At the DFT-r2SCAN level, spinel Y₂MgS₄ in Fd3̄m shows a G-modulus of 27 GPa and an elastic modulus of 71 GPa.
At the DFT-r2SCAN level, Hf₂Ga intermetallic in I4/mcm shows a G-modulus of 71 GPa and an elastic modulus of 179 GPa.
At the r2SCAN+rVV10 level, RbNa2P in Pmmn shows a G-modulus of 10 GPa and an elastic modulus of 25 GPa.
According to DFT-r2SCAN, Sc₆Ni₂Ru intermetallic in I4/mcm has a G-modulus of 21 GPa and an elastic modulus of 58 GPa.
At the DFT-r2SCAN level, Sc₄P₃Te in R3̄m shows a G-modulus of 64 GPa and an elastic modulus of 156 GPa.
At the r2SCAN+U level, NaCe(SO₄)₂·H₂O in P3₂ shows a G-modulus of 26 GPa and an elastic modulus of 68 GPa.
According to DFT-r2SCAN, Ba4Mg(CN2)4F2 in P21/c has a G-modulus of 26 GPa and an elastic modulus of 68 GPa.
According to DFT-r2SCAN, Ca₃Ag₃Al₈ intermetallic in Immm has a G-modulus of 46 GPa and an elastic modulus of 113 GPa.
According to r2SCAN+U, manganese vanadium oxide (MnVO₄) in Imma has a G-modulus of 72 GPa and an elastic modulus of 182 GPa.
According to DFT-r2SCAN, sodium barium tantalum oxide (Na₂BaTa₂O₇) in I4/mmm has a G-modulus of 60 GPa and an elastic modulus of 155 GPa.
At the r2SCAN+D4 level, C3N3F3 in C2/c shows a G-modulus of 4 GPa and an elastic modulus of 10 GPa.
At the DFT-r2SCAN level, Ti2Mn3Ge in P63/mmc shows a G-modulus of 92 GPa and an elastic modulus of 209 GPa.
At the DFT-r2SCAN level, lithium tin telluride (Li₂SnTe₃) in Cc shows a G-modulus of 9 GPa and an elastic modulus of 24 GPa.
According to r2SCAN+U, Ge₂Mo₂O₇ in C2/m has a G-modulus of 56 GPa and an elastic modulus of 150 GPa.
According to DFT-r2SCAN, barium aluminum fluoride (Ba₃AlF₉) in Pnma has a G-modulus of 21 GPa and an elastic modulus of 56 GPa.
At the DFT-r2SCAN level, pentaniobium trisilicide in I4/mcm shows a G-modulus of 135 GPa and an elastic modulus of 332 GPa. Experimentally, Nb5Si3 (I4/mcm) has a Young's modulus of 330 GPa.
According to DFT-r2SCAN, Zr2Mn3Ni in R-3m has a G-modulus of 82 GPa and an elastic modulus of 198 GPa.
According to DFT-r2SCAN, ZrFe6Ge4 in R-3m has a G-modulus of 62 GPa and an elastic modulus of 164 GPa.
According to DFT-r2SCAN, Sc₄Pt₇Ga₆ intermetallic in Im3̄m has a G-modulus of 89 GPa and an elastic modulus of 225 GPa.
According to DFT-r2SCAN, germanium arsenide in R3m has a G-modulus of 20 GPa and an elastic modulus of 47 GPa.
According to r2SCAN+rVV10, In2GeTe in I-42d has a G-modulus of 21 GPa and an elastic modulus of 54 GPa.
According to DFT-r2SCAN, lithium niobium oxide (LiNb₂O₅) in P1 has a G-modulus of 60 GPa and an elastic modulus of 156 GPa.
At the DFT-r2SCAN level, cubic antiperovskite Ca₃GeO in Pm3̄m shows a G-modulus of 55.6 GPa and an elastic modulus of 130 GPa.
At the DFT-r2SCAN level, magnesium ruthenium oxide (Mg₂RuO₄) in P4₁22 shows a G-modulus of 67 GPa and an elastic modulus of 177 GPa.
According to DFT-r2SCAN, FeB-type thorium monosilicide has a G-modulus of 37 GPa and an elastic modulus of 98 GPa.
At the r2SCAN+U level, Co3(AsO4)2 in P21/c shows a G-modulus of 44 GPa and an elastic modulus of 114 GPa.
At the DFT-r2SCAN level, manganese aluminum carbide (Mn₂AlC) in P6₃/mmc shows a G-modulus of 110 GPa and an elastic modulus of 271 GPa.
At the DFT-r2SCAN level, Sm3Mg2Al in P-3m1 shows a G-modulus of 27 GPa and an elastic modulus of 69 GPa.
At the DFT-r2SCAN level, silver indium gallium telluride (Ag₂InGaTe₄) in I4̄ shows a G-modulus of 16 GPa and an elastic modulus of 42 GPa.
According to DFT-r2SCAN, copper zinc indium sulfide (Cu₂ZnIn₂S₅) in Cm has a G-modulus of 28 GPa and an elastic modulus of 76 GPa.
According to DFT-r2SCAN, Sr2IrN2 in I4/mmm has a G-modulus of 43 GPa and an elastic modulus of 109 GPa.
At the DFT-r2SCAN level, zirconium aluminum carbide (Zr₂Al₃C₄) in P6₃/mmc shows a G-modulus of 162 GPa and an elastic modulus of 384 GPa. Experiment gives Zr2Al3C4 (P63mc) a shear modulus of 152 GPa (ceramic) and a Young's modulus of 362 GPa (ceramic).